DFT results

| Compound | System | Method | Remark | net areal density of Rh atoms added per cycle at 300 °C [atoms/nm²] | net areal density of Rh atoms added per cycle at 400 °C [atoms/nm²] |
|---|---|---|---|---|---|
| thermal ALD of Rh on Rh(111) from [RhCl(PF3)2]2, then Zn(C2H5)2 | doses: 10 Pa for 2 s then 100 Pa for 10 s, with 5 s purges | a mean-field microkinetic model on r2SCAN+rVV10//rev-vdW-DF2 (worse than guessing on published processes) | this model missed its lab check; saturation is unsure, as dense layers rebuild the surface; the slab's lower magnetic state isn't used; unlimited, CVD-like growth from an endless supply of gas, off the film's composition, with solid C favoured; the co-reactant alone keeps depositing its own metal; the outcome rests on a by-product's vapour pressure, which is very unsure | 37 | 58 |